formula  system  theory  remark  result
hydroxylated hexagonal La2O3(0001) surface with 10.0 OH/nm²  band of the symmetric Si-C stretch of CH3 bonded to Si (one mode per cell) at the reacting site after the step O-H* + SiMe3(NMe2) → O-SiMe3* + HNMe2, 1.2 nm² cell  rev-vdW-DF2  not checked against measurements; one of several forms of this termination; the product may have lower forms  absolute IR intensity A per cell (E-field perpendicular to the surface) 0.5 km/mol
pristine Mo(110) slab  band of the up-and-down vibration of H bonded to three Mo (mixed with the in-plane vibration of H bonded to three Mo; the lower in wavenumber of 2 such; one mode per cell) at the reacting site before the step SiH2* → SiH* + H* (earlier: SiH4 dissociates at its bond to H, then the fragment gives H to the face), 1.1 nm² cell  rev-vdW-DF2  not checked against measurements  absolute IR intensity A per cell (E-field perpendicular to the surface) 0.0 km/mol
a-InGaZnO4 surface at a coverage of 6.9 OH/nm²  band of the bend of OH bonded to Si (one mode per cell) at the reacting site after the step O-Si(SiCl3)Cl2* + H2O → O-Si(SiCl3)Cl(OH)* + HCl (earlier: Si2Cl6 binds at O-H and loses Cl as HCl; SiCl3 = trichlorosilyl), 1.2 nm² cell  r2SCAN+rVV10  not checked against measurements; one small patch, and a learned potential made the glass; the product may have lower forms  absolute IR intensity A per cell (E-field perpendicular to the surface) 41 km/mol
Si(001)-2×1 with adsorbed H on all spectator sites  band of the antisymmetric deformation of SiH3 bonded to Si (2 modes per cell) at the reacting site after the step SiH3CH3(g) → SiH3* + CH3* (at the two atoms of one dimer (bare Si and bare Si)), 2.4 nm² cell  PBEsol  not checked against measurements; the product may have lower forms; rough, from few k-points  integrated IR absorption intensity per cell, summed over both in-plane polarisations 120 km/mol
α-cristobalite SiO2(101) with 4.9 single silanols per nm²  band of the skeletal bend at CH bonded to two C and Ir (mixed with the antisymmetric Ir-C stretch of CH bonded to two C and Ir; skeletal bend at Ir bonded to four C and O; the 4th highest in wavenumber of 4 such; one mode per cell) at the reacting site after the step O-H* + Ir(MeCp)(chd) → O-Ir(chd)* + MeCpH (chd = 1,3-cyclohexadiene), 1.6 nm² cell  r2SCAN+rVV10  not checked against measurements; the product may have lower forms  absolute IR intensity A per cell (E-field perpendicular to the surface) 1.7 km/mol
(-111) facet of monoclinic HfO2 hydroxylated to 2.3 terminal and 2.3 bridging OH sites per nm²  band of the antisymmetric S-O stretch of O bonded to Hf and S (one mode per cell) at the reacting site after the step OH* + MeSO3H → O3SMe* + H2O, 1.3 nm² cell  PBEsol  not checked against measurements; the product may have lower forms; rough, from few k-points  integrated IR absorption intensity per cell, summed over both in-plane polarisations 580 km/mol
pristine Rh(111) slab  band of the antisymmetric Rh-O stretch of O bonded to three Rh (4 modes per cell) at the reacting site after the step O2 → O* + O* (O2 dissociates at its O-O bond), 1.0 nm² cell  rev-vdW-DF2  not checked against measurements; the product may have lower forms  absolute IR intensity A per cell (E-field perpendicular to the surface) 0.0 km/mol
bare Ru(0001)  band of the skeletal bend at C bonded to two C and N (mixed with the skeletal bend at CH bonded to two C and Ru; the highest in wavenumber of 3 such; one mode per cell) at the reacting site after the step aniline → NHPh* + H* (aniline dissociates at a bond to H), 1.0 nm² cell  PBEsol  not checked against measurements; the product may have lower forms  absolute IR intensity A per cell (E-field perpendicular to the surface) 0.2 km/mol
β-Si3N4(10-10) (NH2: 4.5 nm⁻², NH: 4.5 nm⁻²)  band of the antisymmetric N-H stretch of hydrogen-bonded NH2 bonded to Si (6 modes per cell) at the reacting site before the step N-H* + HfCl4 → N-HfCl3* + HCl, 1.3 nm² cell  PBEsol  not checked against measurements  absolute IR intensity A per cell (E-field perpendicular to the surface) 3.2 km/mol
pristine Ir(111) slab  band of the Mo-Cl stretch of Cl bonded to Mo (one mode per cell) at the reacting site after the step MoOCl4 → MoOCl3* + Cl*, 1.0 nm² cell  PBEsol  not checked against measurements; the product may have lower forms  absolute IR intensity A per cell (E-field perpendicular to the surface) 25 km/mol
Si0.75Ge0.25(001)-2×1 (clean)  band of the Si-P stretch of PH2 bonded to Si (mixed with the motion of the slab's own bonds; one mode per cell) at the reacting site after the step PH3(g) → PH2* + H* (at the two atoms of one dimer (bare Si and bare Si)), 2.4 nm² cell  PBEsol  not checked against measurements; the product may have lower forms; rough, from few k-points  integrated IR absorption intensity per cell, summed over both in-plane polarisations 8.3 km/mol
p(2×2) buckled-dimer reconstruction of clean Ge(100)  band of the N-C stretch of CH2 bonded to C and N (2 modes per cell) at the reacting site after the step Hf(NEtMe)4 → Hf(NEtMe)3* + NEtMe*, 1.3 nm² cell  rev-vdW-DF2  not checked against measurements; the product may have lower forms  absolute IR intensity A per cell (E-field perpendicular to the surface) 4.6 km/mol
Si0.25Ge0.75(001) slab with 2×1 reconstruction and H passivation of the remaining surface sites  band of the antisymmetric stretch of H bonded to B and Si (mixed with the symmetric stretch of H bonded to B and Si; one mode per cell) at the reacting site after the step B2H6(g) → BH3* + BH3(g) (at the two atoms of one dimer (bare Si and bare Si)), 2.5 nm² cell  rev-vdW-DF2  not checked against measurements; the product may have lower forms  absolute IR intensity A per cell (E-field perpendicular to the surface) 3.6 km/mol
(OH + H)/AlN(10-10) at full coverage (one OH atop each surface Al, one H atop each surface N)  band of the Al-O stretch of OH bonded to Al (mixed with the motion of the slab's own bonds; 2 modes per cell) at the reacting site after the step O-H* + SiMe3(NMe2) → O-SiMe3* + HNMe2, 0.9 nm² cell  r2SCAN+rVV10  not checked against measurements; the product may have lower forms  absolute IR intensity A per cell (E-field perpendicular to the surface) 60 km/mol
zinc-blende ZnS(110), with one H2S for each top Zn, a third of them split into SH and H  band of the rock of CH3 bonded to Si (mixed with the antisymmetric Si-C stretch of CH3 bonded to Si; the 3rd highest in wavenumber of 3 such; 2 modes per cell) at the reacting site after the step S-H* + SiMe3(NMe2) → S-SiMe3* + HNMe2, 1.2 nm² cell  rev-vdW-DF2  not checked against measurements; the product may have lower forms  absolute IR intensity A per cell (E-field perpendicular to the surface) 0.2 km/mol
OH-terminated α-Al2O3(0001) with 15.3 bridging OH nm⁻²  band of the symmetric Mo-Cl stretch of Cl bonded to Mo (mixed with the motion of the slab's own bonds; one mode per cell) at the reacting site before the step O-MoCl4* + H2O → O-MoCl3(OH)* + HCl (earlier: MoCl5 binds at O-H and loses Cl as HCl), 1.4 nm² cell  r2SCAN+rVV10  not checked against measurements; less sure, as it couples to atoms that were held  absolute IR intensity A per cell (E-field perpendicular to the surface) 21 km/mol